Simulation summary

We ran DFT-r2SCAN on ScRu2B3 (space group No. 63) and found that its mean ε2 of the transitions between bands from 800 to 2500 nm is 19.9, its mean absorption of a small sphere in water from 700 to 1350 nm is 3.24 μm² per μm³ and its mean absorption of a small sphere in water from 400 to 700 nm is 8.0 μm² per μm³.
We ran DFT-r2SCAN on Y2Fe2Ni15 (space group No. 166) and found that its mean ε2 of the transitions between bands from 800 to 2500 nm is 50.1, its mean absorption of a small sphere in water from 700 to 1350 nm is 4.4 μm² per μm³ and its mean absorption of a small sphere in water from 400 to 700 nm is 13.6 μm² per μm³.
We ran r²SCAN+rVV10 on Ta2Se (space group No. 194) and found that its mean ε2 of the transitions between bands from 800 to 2500 nm is 29.2, its mean absorption of a small sphere in water from 700 to 1350 nm is 6.4 μm² per μm³ and its mean absorption of a small sphere in water from 400 to 700 nm is 10.3 μm² per μm³.
We ran DFT-r2SCAN on CaNiRuB2 (space group No. 119) and found that its mean ε2 of the transitions between bands from 800 to 2500 nm is 29.8, its mean absorption of a small sphere in water from 700 to 1350 nm is 6.3 μm² per μm³ and its mean absorption of a small sphere in water from 400 to 700 nm is 17.5 μm² per μm³.
We ran DFT-r2SCAN on La2Pd5Ga3 (space group P-4m2) and found that its mean ε2 of the transitions between bands from 800 to 2500 nm is 46.5, its mean absorption of a small sphere in water from 700 to 1350 nm is 5.3 μm² per μm³ and its mean absorption of a small sphere in water from 400 to 700 nm is 21.6 μm² per μm³.
When La3Zn3Ga2 (space group No. 63) is calculated with DFT-r2SCAN, the mean ε2 of the transitions between bands from 800 to 2500 nm is 38.7, the mean absorption of a small sphere in water from 700 to 1350 nm is 4.7 μm² per μm³ and the mean absorption of a small sphere in water from 400 to 700 nm is 15.5 μm² per μm³.
When V2Mn3Al (space group Cmmm) is calculated with DFT-r2SCAN, the mean ε2 of the transitions between bands from 800 to 2500 nm is 23.7, the mean absorption of a small sphere in water from 700 to 1350 nm is 5.3 μm² per μm³ and the mean absorption of a small sphere in water from 400 to 700 nm is 10.9 μm² per μm³.
We ran DFT-r2SCAN on Pt5B2 (space group No. 15) and found that its mean ε2 of the transitions between bands from 800 to 2500 nm is 31.8, its mean absorption of a small sphere in water from 700 to 1350 nm is 5.9 μm² per μm³ and its mean absorption of a small sphere in water from 400 to 700 nm is 18.2 μm² per μm³.